First-principles data

Crystal & Theory & d$_{min}$(Al–Co), adsorbate Al to surface Co [Å] & Nearest-neighbour distance from adsorbate Al to surface Al [Å] & d$_{min}$(H–Co), adsorbate H to surface Co [Å] & r(Al–F) within the adsorbate [Å] & r(Al–H) within the adsorbate [Å] \\
\hline
AlH$_{2}$F on Al/Co-terminated CoAl(110) & rev-vdW-DF2 & 2.31 & 2.79 & 1.53 & 1.66 & 2.00 \\